First-principles data

When monoclinic Li4Ca2MgGe2N6 [C2/m] is calculated with r²SCAN, the bulk modulus B is 103 GPa. We ran r²SCAN on rock-salt terbium monoantimonide and found that its width of the photon-energy interval showing hyperbolic behaviour is 0.00 eV, its CIE 1976 a,b chroma is 1, its CIELAB L* is 68, its a* (redness/greenness) is 0.00, its colour coordinate b* is 0.0 and its minimum plasma energy over polarizations is 2.32 eV. When monoclinic PbLu2Te4 [P2/m] is calculated with r2SCAN+rVV10, the net spin moment is 0.00 Bohr magnetons per atom. When monoclinic dirubidium trimolybdate [C2/c] is calculated with r2SCANh, the mean atomic volume is 17.6 Å³/atom. We ran r²SCAN on orthorhombic potassium triniobate [Cmcm] and found that its high-frequency dielectric constant ε_∞ (r2SCAN) is 3.88. When tetragonal LaCoGe3(101) surface [I4mm] (no spin) is calculated with r²SCAN, the specific surface energy is 1.21 J/m2. When spinel magnesium scandium selenide(100) surface is calculated with r2SCAN+rVV10, the specific surface energy is 0.66 J/m2. We ran r²SCAN on Zr2BC [Cmcm] and found that its elastic shear modulus is 143 GPa and its Young's modulus E is 346 GPa. We ran HSE06 on monoclinic CdZn2S3 [Cc] and found that its ΔH_f is -0.90 eV/atom. We ran r²SCAN on monoclinic Zr2TaC2 [C2/m] and found that its net spin moment is 0.00 Bohr magnetons per atom. We ran strained cells' stresses (r2SCAN+rVV10) on orthorhombic MgBe2Te3 [Cmc21] (temperature: 900, bands: hse06, carriers: electrons, doping: 19) and found that its longitudinal elastic stiffness given to AMSET is 88 GPa. We ran a calculation of effective masses (r2SCAN on HSE06's structure, without spin-orbit coupling) on rhombohedral ordered CdTe0.25S0.75 [R3m] and found that its electron density-of-states effective mass is 0.12 mₑ, its hole density-of-states effective mass is 2.01 mₑ, its average effective mass of holes is 0.75 mₑ, its smallest vertical gap to the next band up among states near the conduction band edge is 1.24 eV, its electron effective mass in the lightest direction is 0.13 mₑ and its heaviest principal electron mass is 0.15 mₑ. When α-CsSb [P212121] is calculated with HSE06, the computed minimum direct band gap is 1.09 eV. Experiment gives CsSb (P212121) a band gap of 0.8 eV. We ran r²SCAN on TaPt2 [Cmcm] and found that its bulk modulus B is 265 GPa. We ran BSE on r2SCAN on orthorhombic HoBr2F [Cmcm] and found that its F K-edge linear dichroism is 2.03 Mb and its BSE depth of the lowest-energy F K-edge XAS peak below the CBM is 1.0 eV. We ran r²SCAN on monoclinic Ti5O2 [C2/c] and found that its mean atomic volume is 12.9 Å³/atom. We ran r2SCAN+rVV10 on chalcopyrite ZnSiAs2 [I-42d] and found that its lattice thermal conductivity along the a axis at 300 K from the Boltzmann transport equation with r2SCAN is 23.60 W/mK, its lattice contribution to the thermal conductivity along b at 300 K (Boltzmann transport, r2SCAN meta-GGA) is 23.60 W/mK, its c-axis lattice thermal conductivity at 300 K from the Boltzmann transport equation with r2SCAN is 21.22 W/mK, its phonon MFP at 50% of cumulative κ_L at 300 K from the Boltzmann transport equation with r2SCAN is 265.9 nm, its isotropic average of the lattice thermal conductivity tensor at 300 K without isotopic disorder (phonon Boltzmann equation, r2SCAN meta-GGA) is 23.75 W/mK and its relative weight of four-phonon processes in the scattering of heat-conducting phonons at 300 K (r2SCAN Boltzmann transport) is 10.1 %. In the lab, it shows a thermal conductivity of 14 W/(m K) (300 K). When LaSnSbO6 [P312] is calculated with G0W0 with spin-orbit coupling, the computed bandgap energy is 5.66 eV. We ran r²SCAN on Ni2GaS3 [Cc] and found that its bulk modulus B is 76 GPa. When Ca3FeRhO6 [R-3c] is calculated with r²SCAN (remark: without LO-TO splitting), the maximum zone-center phonon frequency (no LO-TO splitting) is 661 cm⁻¹. When orthorhombic HfSnTe4 [Cmc21] is calculated with r2SCAN's bands fitted to HSE06's (with spin-orbit coupling), the E_g of the adopted band structure in HSE06 with spin-orbit interaction is 0.31 eV. We ran r2SCAN+rVV10 on rhombohedral InGeS(0001) surface [R-3m] and found that its ionization potential is 5.71 eV. We ran r2SCAN with independent particles and HSE06's gap on beta-trigermanium tetranitride and found that its constringence is 35.3, its polarization anisotropy of the absorption onset is 0.62 eV, its IPA optical dielectric constant is 4.34, its photovoltaic efficiency limit for an absorber thickness of 500 nm is 0.0 % and its abs. coeff. (589 nm) is 0.00 per μm. When 2H-NbS2 [P63/mmc] is calculated with rev-vdW-DF2, the net spin moment is 0.00 Bohr magnetons per atom.